Relaxed structures from a DFT study of V on W's site at the 1/2⟨111⟩ screw dislocation in W (Im-3m)

They can include metastable forms and reference structures, such as a clean host or a free molecule. Learned potentials proposed many of the starting structures, and made any amorphous part.

The defect in the dipole's cell (VW692), relaxed in PBEsol with the first 510 atoms held:
693
Lattice="27.0911 -24.573 1.3645 27.0911 24.573 -1.3645 0 0 8.1959" pbc="T T T"
W 27.739 21.22 -1.048
W 14.846 12.286 -0.56
W 38.057 12.286 -0.622
W 18.725 10.058 -0.394
W 34.188 10.056 -0.444
W 18.725 14.513 -0.394
W 34.188 14.516 -0.444
W 18.73 5.598 -0.292
W 22.596 7.825 -0.271
W 30.321 7.82 -0.297
W 26.46 10.053 -0.285
W 22.595 12.285 -0.315
W 30.324 12.285 -0.341
W 26.46 14.517 -0.285
W 22.596 16.746 -0.27
W 30.321 16.75 -0.297
W 30.312 3.35 -0.165
W 26.457 5.587 -0.202
W 26.457 18.983 -0.201
W 30.312 21.222 -0.164
W 18.73 1.13 -0.056
W 9.648 3.382 -0.082
W 22.593 3.359 -0.137
W 44.512 5.593 -0.102
W 26.447 1.117 -0.048
W 26.448 23.455 -0.047
W 40.648 3.377 0.072
W 9.663 7.834 0.073
W 18.719 -3.354 0.215
W 34.16 -3.37 0.227
W 14.889 -1.138 0.218
W 38.027 -1.144 0.23
W 40.638 7.83 0.151
W 47.11 -3.366 0.29
W 13.558 5.616 0.33
W 13.552 10.061 0.293
W 4.501 -1.111 0.377
W 43.255 -1.134 0.372
W 50.966 -1.122 0.412
W 36.764 5.599 0.416
W 36.767 10.057 0.356
W 36.767 14.515 0.355
W 14.84 -5.6 0.491
W 8.349 1.134 0.536
W 47.103 1.11 0.531
W 17.436 7.83 0.506
W 32.897 7.823 0.546
W 17.432 12.285 0.46
W 32.9 12.285 0.502
W 32.897 16.749 0.546
W 38.052 -10.062 0.614
W 38.046 -5.617 0.577
W 21.306 10.056 0.584
W 29.036 10.053 0.603
W 25.172 12.285 0.616
W 21.306 14.514 0.584
W 29.035 14.518 0.603
W 13.577 1.143 0.677
W 36.715 1.137 0.689
W 17.444 3.369 0.681
W 32.885 3.353 0.693
W 21.307 5.595 0.679
W 29.031 5.586 0.688
W 25.172 7.822 0.658
W 25.172 16.748 0.659
W 21.307 18.976 0.68
W 29.031 18.985 0.689
W 10.966 -7.831 0.756
W 41.941 -7.835 0.835
W 10.956 -3.378 0.835
W 25.167 3.355 0.781
W 43.236 3.365 0.773
W 25.166 21.217 0.783
W 21.302 1.125 0.865
W 29.02 1.113 0.852
W 8.365 5.604 0.854
W 43.219 7.826 0.924
W 7.092 -5.594 1.009
W 41.956 -3.383 0.989
W 17.446 -1.116 1.026
W 25.157 -1.118 0.955
W 32.874 -1.131 0.963
W 45.821 -5.601 1.074
W 39.346 1.143 1.141
W 12.257 3.415 1.137
W 39.347 5.603 1.138
W 12.257 7.837 1.137
W 39.348 10.059 1.138
W 49.684 -3.36 1.23
W 7.067 -1.116 1.246
W 17.422 -5.593 1.263
W 36.739 -3.383 1.285
W 45.821 -1.131 1.311
W 16.141 10.059 1.327
W 35.477 12.286 1.317
W 16.141 14.512 1.328
W 36.754 -7.834 1.438
W 13.556 -3.378 1.437
W 3.211 1.126 1.408
W 49.675 1.114 1.422
W 16.149 5.603 1.419
W 35.477 7.826 1.351
W 35.476 16.746 1.351
W 13.547 -12.287 1.528
W 13.547 -7.831 1.515
W 35.459 3.365 1.501
W 20.017 7.828 1.501
W 23.884 10.054 1.53
W 31.611 10.053 1.461
W 20.015 12.285 1.454
W 27.748 12.285 1.518
W 23.884 14.516 1.531
W 31.611 14.518 1.461
W 20.017 16.743 1.502
W 10.935 1.141 1.594
W 41.98 1.137 1.584
W 7.069 3.37 1.591
W 45.81 3.354 1.582
W 23.882 5.591 1.617
W 31.605 5.588 1.551
W 27.747 7.82 1.56
W 27.747 16.75 1.561
W 23.882 18.98 1.618
W 31.605 18.983 1.552
W 40.643 -10.062 1.658
W 40.648 -5.617 1.696
W 16.163 1.133 1.737
W 31.592 1.111 1.744
W 20.019 3.365 1.655
W 27.739 3.351 1.683
W 27.739 21.22 1.684
W 9.673 -5.6 1.781
W 23.876 1.121 1.778
W 27.728 -23.452 1.859
W 44.527 -7.831 1.871
W 20.012 -1.111 1.896
W 27.729 -1.121 1.861
W 35.441 -1.134 1.903
W 10.956 5.617 1.943
W 41.931 5.599 1.859
W 41.928 10.058 1.919
W 44.535 -3.37 2.048
W 40.669 -1.142 2.046
W 5.793 -3.355 2.058
W 16.145 -3.365 2.138
W 9.624 -1.138 2.056
W 38.057 7.83 2.124
W 38.057 12.286 2.11
W 35.455 -5.603 2.22
W 1.929 -1.114 2.218
W 48.393 -1.127 2.232
W 38.048 3.378 2.202
W 14.85 7.834 2.201
W 14.846 12.286 2.172
W 16.128 -7.826 2.288
W 5.783 1.13 2.329
W 52.247 1.117 2.321
W 18.725 10.058 2.338
W 34.188 10.056 2.288
W 18.725 14.513 2.338
W 34.188 14.516 2.288
W 44.537 1.116 2.394
W 14.865 3.382 2.354
W 18.73 5.598 2.44
W 34.182 5.592 2.377
W 30.321 7.82 2.435
W 26.46 10.053 2.447
W 22.595 12.285 2.417
W 30.324 12.285 2.391
W 26.46 14.517 2.447
W 30.321 16.75 2.435
W 39.348 -12.287 2.501
W 12.256 -10.059 2.502
W 39.347 -7.838 2.502
W 12.257 -5.603 2.502
W 39.347 -3.416 2.502
W 12.258 -1.144 2.499
W 26.457 5.587 2.53
W 22.596 7.825 2.461
W 22.596 16.746 2.462
W 26.457 18.983 2.531
W 34.158 1.115 2.613
W 9.648 3.382 2.65
W 22.593 3.359 2.595
W 30.312 3.35 2.567
W 44.512 5.593 2.63
W 30.312 21.222 2.568
W 18.73 1.13 2.676
W 26.447 1.117 2.684
W 26.448 23.455 2.685
W 43.239 -5.604 2.786
W 22.584 -1.114 2.787
W 30.302 -1.126 2.774
W 40.648 3.377 2.804
W 9.663 7.834 2.805
W 8.368 -3.366 2.867
W 18.719 -3.354 2.947
W 40.638 7.83 2.883
W 34.16 -3.37 2.959
W 47.11 -3.366 3.022
W 14.889 -1.138 2.95
W 38.027 -1.144 2.962
W 13.552 10.061 3.025
W 4.501 -1.111 3.109
W 43.255 -1.134 3.104
W 50.966 -1.122 3.144
W 13.558 5.616 3.062
W 36.764 5.599 3.148
W 36.767 10.057 3.088
W 36.767 14.515 3.087
W 14.84 -5.6 3.223
W 17.436 7.83 3.238
W 17.432 12.285 3.192
W 32.9 12.285 3.234
W 38.052 -14.512 3.345
W 14.837 -10.058 3.283
W 38.052 -10.062 3.346
W 38.046 -5.617 3.309
W 8.349 1.134 3.268
W 47.103 1.11 3.263
W 32.897 7.823 3.278
W 21.306 10.056 3.316
W 29.036 10.053 3.335
W 25.172 12.285 3.348
W 21.306 14.514 3.316
W 29.035 14.518 3.335
W 32.897 16.749 3.278
W 13.577 1.143 3.409
W 36.715 1.138 3.421
W 17.444 3.369 3.413
W 32.885 3.353 3.425
W 21.307 5.595 3.411
W 29.031 5.586 3.42
W 25.172 7.822 3.39
W 25.172 16.748 3.391
W 21.307 18.976 3.412
W 29.031 18.985 3.421
W 10.966 -7.831 3.488
W 25.167 3.355 3.513
W 43.236 3.365 3.505
W 25.166 21.217 3.515
W 41.941 -7.835 3.567
W 10.956 -3.378 3.567
W 21.302 1.125 3.597
W 29.02 1.113 3.584
W 8.365 5.604 3.586
W 7.092 -5.594 3.741
W 41.956 -3.383 3.721
W 25.157 -1.118 3.687
W 32.874 -1.131 3.695
W 43.219 7.826 3.656
W 45.821 -5.601 3.806
W 17.446 -1.116 3.758
W 39.346 1.143 3.873
W 12.257 3.415 3.869
W 39.347 5.603 3.87
W 12.257 7.837 3.869
W 39.348 10.059 3.87
W 17.422 -5.593 3.995
W 36.739 -3.383 4.017
W 49.684 -3.36 3.962
W 7.067 -1.116 3.978
W 45.821 -1.131 4.042
W 35.477 12.286 4.049
W 3.211 1.126 4.14
W 35.477 7.826 4.083
W 16.141 10.059 4.059
W 16.141 14.512 4.06
W 35.476 16.746 4.083
W 13.547 -7.831 4.247
W 36.754 -7.834 4.17
W 13.556 -3.378 4.169
W 49.675 1.114 4.154
W 35.459 3.365 4.233
W 16.149 5.603 4.151
W 20.017 7.828 4.233
W 31.611 10.053 4.193
W 20.015 12.285 4.186
W 31.611 14.518 4.193
W 20.017 16.743 4.234
W 13.547 -12.287 4.26
W 10.935 1.141 4.326
W 41.98 1.137 4.316
W 7.069 3.37 4.323
W 45.811 3.354 4.314
W 23.882 5.591 4.349
W 31.605 5.588 4.283
W 27.747 7.82 4.292
W 23.884 10.054 4.262
W 27.748 12.285 4.25
W 23.884 14.516 4.263
W 27.747 16.75 4.293
W 31.605 18.983 4.283
W 40.643 -10.062 4.39
W 40.648 -5.617 4.428
W 20.019 3.365 4.387
W 27.739 3.351 4.415
W 23.882 18.98 4.35
W 27.739 21.22 4.416
W 9.673 -5.6 4.513
W 16.163 1.133 4.469
W 23.876 1.121 4.51
W 31.592 1.111 4.475
W 27.728 -23.452 4.591
W 44.527 -7.831 4.603
W 20.012 -1.111 4.628
W 27.729 -1.121 4.593
W 35.441 -1.134 4.635
W 41.931 5.599 4.591
W 10.956 5.617 4.675
W 41.928 10.058 4.651
W 5.793 -3.355 4.79
W 44.535 -3.37 4.78
W 9.624 -1.138 4.788
W 40.669 -1.142 4.778
W 38.057 12.286 4.842
W 16.145 -3.365 4.87
W 38.048 3.378 4.934
W 14.85 7.834 4.933
W 38.057 7.83 4.856
W 14.846 12.286 4.904
W 16.128 -7.827 5.02
W 35.455 -5.603 4.952
W 1.929 -1.114 4.95
W 48.393 -1.127 4.964
W 34.188 10.056 5.02
W 34.188 14.516 5.02
W 5.783 1.13 5.061
W 44.537 1.116 5.126
W 52.247 1.117 5.053
W 14.865 3.382 5.086
W 34.182 5.592 5.109
W 18.725 10.058 5.07
W 22.595 12.285 5.149
W 30.324 12.285 5.123
W 18.725 14.513 5.07
W 39.348 -12.287 5.233
W 12.256 -10.059 5.234
W 39.347 -7.838 5.234
W 12.257 -5.603 5.234
W 39.347 -3.416 5.234
W 12.258 -1.144 5.231
W 18.73 5.598 5.172
W 22.596 7.825 5.193
W 30.321 7.82 5.167
W 26.46 10.053 5.179
W 26.46 14.517 5.179
W 22.596 16.746 5.194
W 30.321 16.75 5.167
W 34.158 1.115 5.345
W 22.593 3.359 5.327
W 30.312 3.35 5.299
W 26.457 5.587 5.262
W 26.457 18.983 5.263
W 30.312 21.222 5.3
W 18.73 1.13 5.408
W 26.447 1.117 5.416
W 9.648 3.382 5.382
W 44.512 5.593 5.362
W 26.448 23.455 5.417
W 43.239 -5.604 5.518
W 22.584 -1.114 5.519
W 30.302 -1.126 5.506
W 40.648 3.377 5.536
W 9.663 7.834 5.537
W 8.368 -3.366 5.599
W 40.638 7.83 5.615
W 18.719 -3.354 5.679
W 34.16 -3.37 5.691
W 14.889 -1.138 5.682
W 38.027 -1.144 5.694
W 47.11 -3.366 5.754
W 4.501 -1.111 5.841
W 43.255 -1.134 5.836
W 13.558 5.616 5.794
W 13.552 10.061 5.757
W 36.767 10.057 5.819
W 36.767 14.515 5.819
W 50.966 -1.122 5.876
W 36.764 5.599 5.88
W 17.432 12.285 5.924
W 14.837 -10.058 6.015
W 14.84 -5.6 5.955
W 38.046 -5.617 6.041
W 8.349 1.134 6
W 47.103 1.11 5.995
W 17.436 7.83 5.97
W 32.897 7.823 6.01
W 21.306 10.056 6.048
W 32.9 12.285 5.966
W 21.306 14.514 6.048
W 32.897 16.749 6.01
W 38.052 -14.512 6.077
W 38.052 -10.062 6.078
W 13.577 1.143 6.141
W 17.444 3.369 6.145
W 21.307 5.595 6.143
W 25.172 7.822 6.122
W 29.036 10.053 6.067
W 25.172 12.285 6.08
W 29.035 14.518 6.067
W 25.172 16.748 6.123
W 21.307 18.976 6.144
W 10.966 -7.831 6.22
W 36.715 1.138 6.153
W 25.167 3.355 6.245
W 32.885 3.353 6.157
W 43.236 3.365 6.237
W 29.031 5.586 6.152
W 29.031 18.985 6.153
W 25.166 21.217 6.247
W 41.941 -7.835 6.299
W 10.956 -3.378 6.299
W 21.302 1.125 6.329
W 29.02 1.113 6.316
W 8.365 5.604 6.318
W 25.157 -1.118 6.419
W 32.874 -1.131 6.427
W 43.219 7.826 6.388
W 7.092 -5.594 6.473
W 45.821 -5.601 6.538
W 41.956 -3.383 6.453
W 17.446 -1.116 6.49
W 39.346 1.143 6.604
W 12.257 3.415 6.601
W 39.347 5.603 6.602
W 12.257 7.837 6.601
W 39.348 10.059 6.602
W 17.422 -5.593 6.727
W 36.739 -3.383 6.749
W 49.684 -3.36 6.693
W 7.067 -1.116 6.71
W 45.821 -1.131 6.774
W 35.477 7.826 6.815
W 16.141 10.059 6.791
W 35.477 12.286 6.781
W 16.141 14.512 6.792
W 35.476 16.746 6.815
W 36.754 -7.834 6.902
W 13.556 -3.378 6.901
W 3.211 1.126 6.872
W 49.675 1.114 6.886
W 16.149 5.603 6.883
W 31.611 10.053 6.925
W 20.015 12.285 6.918
W 31.611 14.518 6.926
W 13.547 -12.287 6.992
W 13.547 -7.831 6.979
W 41.98 1.137 7.048
W 35.459 3.365 6.965
W 45.81 3.354 7.046
W 31.605 5.588 7.015
W 20.017 7.828 6.965
W 27.747 7.82 7.024
W 23.884 10.054 6.994
W 27.748 12.285 6.982
W 23.884 14.516 6.995
W 20.017 16.743 6.966
W 27.747 16.75 7.025
W 31.605 18.983 7.016
W 40.643 -10.062 7.122
W 10.935 1.141 7.058
W 7.069 3.37 7.055
W 20.019 3.365 7.119
W 27.739 3.351 7.147
W 23.882 5.591 7.081
W 23.882 18.98 7.082
W 9.673 -5.6 7.245
W 40.648 -5.617 7.16
W 16.163 1.133 7.201
W 23.876 1.121 7.242
W 31.592 1.111 7.208
W 27.728 -23.452 7.323
W 44.527 -7.831 7.335
W 27.729 -1.121 7.325
W 41.931 5.599 7.323
W 20.012 -1.111 7.36
W 35.441 -1.134 7.367
W 10.956 5.617 7.407
W 41.928 10.058 7.383
W 5.793 -3.355 7.522
W 44.535 -3.37 7.512
W 9.624 -1.138 7.52
W 40.669 -1.142 7.51
W 16.145 -3.365 7.602
W 38.057 7.83 7.588
W 35.455 -5.603 7.684
W 1.929 -1.114 7.682
W 48.393 -1.127 7.696
W 38.048 3.378 7.666
W 14.85 7.834 7.665
W 16.128 -7.827 7.752
W 5.783 1.13 7.793
W 52.247 1.117 7.785
W 14.865 3.382 7.819
W 34.182 5.592 7.841
W 44.537 1.116 7.858
W 39.348 -12.287 7.966
W 12.256 -10.059 7.966
W 39.347 -7.838 7.966
W 12.257 -5.603 7.966
W 39.347 -3.416 7.966
W 12.258 -1.144 7.963
W 34.158 1.115 8.077
W 43.239 -5.604 8.25
W 30.302 -1.126 8.238
W 8.368 -3.366 8.331
W 22.584 -1.114 8.251
W 14.837 -10.058 8.748
W 38.052 -14.512 8.809
W 4.494 3.366 0.618
W 47.091 5.59 0.723
W 29.011 -3.361 1.045
W 25.148 -18.981 1.108
W 25.148 -5.59 1.109
W 21.293 -3.352 1.072
W 32.873 -18.972 1.198
W 21.285 -16.75 1.204
W 29.004 -16.739 1.18
W 25.149 -14.508 1.196
W 28.998 -12.286 1.226
W 25.149 -10.063 1.196
W 21.285 -7.823 1.204
W 29.004 -7.833 1.181
W 32.873 -5.6 1.2
W 32.877 -14.513 1.301
W 21.288 -12.286 1.25
W 32.877 -10.059 1.301
W 17.417 -14.516 1.351
W 17.418 -10.057 1.351
W 36.758 -12.287 1.467
W 23.866 -21.219 1.955
W 27.721 -18.977 2.022
W 27.721 -5.595 2.023
W 23.865 -3.353 1.956
W 31.585 -3.366 1.984
W 23.86 -16.747 2.078
W 31.584 -16.741 2.138
W 27.709 -14.498 2.114
W 23.876 -12.286 2.126
W 27.709 -10.073 2.115
W 23.86 -7.825 2.078
W 31.584 -7.831 2.139
W 20 -5.589 2.088
W 19.996 -14.517 2.178
W 31.585 -12.286 2.184
W 19.997 -10.055 2.178
W 35.462 -14.513 2.311
W 16.128 -12.286 2.322
W 35.463 -10.06 2.312
W 48.383 3.351 2.438
W 26.438 -21.216 2.856
W 26.438 -3.357 2.858
W 22.575 -18.983 2.95
W 30.295 -18.974 2.96
W 26.433 -16.742 2.98
W 22.574 -14.515 3.036
V 26.43 -12.285 3.023
W 22.574 -10.057 3.036
W 26.433 -7.83 2.981
W 22.575 -5.589 2.951
W 30.295 -5.598 2.96
W 18.708 -16.749 3.093
W 34.167 -16.742 3.133
W 30.292 -14.511 3.054
W 18.707 -12.286 3.137
W 30.292 -10.06 3.055
W 18.708 -7.824 3.093
W 34.167 -7.831 3.134
W 34.169 -12.286 3.178
W 4.494 3.366 3.35
W 47.091 5.59 3.455
W 29.011 -21.212 3.775
W 25.148 -18.98 3.84
W 25.148 -5.592 3.841
W 21.292 -3.352 3.804
W 29.011 -3.361 3.776
W 32.873 -18.972 3.93
W 21.286 -16.749 3.936
W 29.006 -16.742 3.91
W 25.154 -14.499 3.918
W 28.989 -12.286 3.948
W 25.154 -10.073 3.918
W 21.286 -7.823 3.936
W 29.006 -7.829 3.911
W 32.873 -5.6 3.931
W 32.875 -14.513 4.032
W 21.284 -12.286 3.981
W 32.876 -10.06 4.032
W 17.417 -14.516 4.083
W 17.417 -10.057 4.082
W 36.758 -12.287 4.199
W 23.866 -21.219 4.687
W 23.865 -3.353 4.688
W 31.584 -3.366 4.716
W 27.721 -18.978 4.753
W 23.862 -16.743 4.808
W 27.714 -14.507 4.836
W 23.866 -12.286 4.849
W 27.714 -10.064 4.837
W 23.862 -7.829 4.809
W 20 -5.589 4.82
W 27.721 -5.594 4.754
W 31.585 -16.742 4.869
W 19.995 -14.518 4.91
W 31.581 -12.286 4.914
W 19.995 -10.055 4.91
W 31.585 -7.83 4.87
W 35.462 -14.512 5.043
W 35.462 -10.061 5.043
W 16.128 -12.286 5.054
W 48.384 3.352 5.17
W 26.437 -21.216 5.588
W 26.438 -3.357 5.59
W 22.574 -18.983 5.682
W 30.296 -18.975 5.692
W 26.433 -16.745 5.712
W 26.431 -12.286 5.743
W 26.433 -7.827 5.712
W 22.575 -5.589 5.682
W 30.296 -5.598 5.693
W 18.708 -16.749 5.825
W 22.572 -14.516 5.767
W 30.294 -14.513 5.786
W 22.572 -10.056 5.768
W 30.294 -10.058 5.787
W 18.708 -7.824 5.825
W 34.167 -16.742 5.865
W 18.706 -12.286 5.87
W 34.17 -12.286 5.91
W 34.167 -7.831 5.866
W 4.494 3.366 6.082
W 47.091 5.59 6.187
W 29.011 -21.212 6.507
W 21.293 -3.352 6.536
W 29.011 -3.36 6.508
W 25.148 -18.981 6.571
W 29.007 -16.743 6.643
W 29.007 -7.829 6.643
W 25.148 -5.591 6.572
W 32.873 -18.972 6.662
W 21.285 -16.749 6.667
W 25.146 -14.513 6.654
W 21.283 -12.286 6.713
W 29.005 -12.286 6.684
W 25.145 -10.058 6.654
W 21.285 -7.823 6.668
W 32.873 -5.6 6.663
W 17.417 -14.516 6.815
W 32.876 -14.513 6.764
W 17.417 -10.057 6.815
W 32.876 -10.06 6.764
W 36.758 -12.287 6.931
W 23.866 -21.22 7.419
W 23.865 -3.353 7.42
W 31.584 -3.366 7.448
W 27.721 -18.977 7.486
W 23.859 -16.748 7.541
W 23.859 -7.824 7.542
W 27.721 -5.594 7.487
W 31.584 -16.742 7.602
W 19.996 -14.517 7.642
W 27.717 -14.513 7.574
W 23.859 -12.286 7.586
W 31.586 -12.286 7.648
W 19.996 -10.055 7.643
W 27.717 -10.059 7.575
W 31.585 -7.83 7.603
W 20 -5.589 7.552
W 35.463 -14.513 7.775
W 16.128 -12.286 7.786
W 35.463 -10.06 7.776
W 48.383 3.352 7.903
W 26.438 -21.216 8.32
W 26.438 -3.357 8.322
W 22.574 -18.984 8.414
W 30.295 -18.974 8.424
W 26.432 -16.745 8.445
W 26.432 -7.827 8.445
W 22.574 -5.588 8.415
W 30.295 -5.598 8.425
W 22.572 -14.517 8.5
W 30.294 -14.512 8.519
W 26.431 -12.286 8.499
W 22.572 -10.055 8.5
W 30.295 -10.059 8.519
W 18.708 -16.749 8.557
W 34.167 -16.742 8.597
W 18.707 -12.286 8.602
W 34.17 -12.286 8.642
W 18.708 -7.824 8.557
W 34.167 -7.831 8.597
W 29.011 -21.212 9.239
